Computed values

Q: What does LAK give for In2SeS (P-3m1, no. 164) (remark: doubtful: it includes the strain energy of another functional's geometry)?
A: The E_f is -0.76 eV per atom.

Q: What does MEAM (force field) give for MnFeNi6 (Cmmm) (+1.5% biaxial strain in the (001) plane)?
A: The ΔE vs. the undeformed cell is 3.503 meV atom⁻¹ and the mean biaxial stress (tension positive) is 3.271 GPa.

Q: What does MACE-MPA-0+D3(BJ) (machine-learned potential) give for Ga3ScO6 (R32, no. 155)?
A: The transverse sound velocity vt of the polycrystalline aggregate is 3.801 km/s and the θD^el is 582.4 K.

Q: What does LAK give for Pb3ZrSn2O9 (Cmmm, no. 65) (using the Pb3ZrTi2O9 cell parameters)?
A: The harmonic average of the effective mass of holes over crystal directions is 0.587 m_0.

In experiments on unstrained MgFe2O4 (spinel, Fd-3m), the saturation moment per atom is 0.157 μB (0 K).
Q: What does HSE06 give for MgFe2O4 (I4_1/amd, no. 141) (-2.4% [100] uniaxial strain)?
A: The magnetic moment is 0.00 Bohr magnetons per atom.

Task: estimate the PBE result for Co3RuSi4 (R3).
Answer: magnetic moment 0.11 Bohr magnetons per atom

Q: What does PBE give for TaTiN2 (Imm2, no. 44)?
A: The volume is 10.4 Å³/atom.

Q: What does PET-OMAD-S (machine-learned potential) give for TaAl (P-6m2)?
A: The volume is 16.7 Å³/atom.

Task: estimate the MACE-MPA-0 (machine-learned potential) result for K4BiPCl12 (R-3m).
Answer: lowest optical-branch frequency at the BZ center (negative for an imaginary mode) -54.83 1/cm

Q: What does PBEsol give for MgCd2SeTe2 (P3m1)?
A: The computed smallest valence-to-conduction band gap at the same k-point is 0.828 eV.

Task: estimate the HSE06@PBE result for Zn4Sn2SiGeO12 (R3).
Answer: computed Eg 3.26 eV

Q: What does r²SCAN give for TlAlPAs (R3m) (remark: doubtful: the gap is so narrow that the bands may be inverted)?
A: The harmonic average of the effective mass of holes over crystal directions is 0.066 m_0.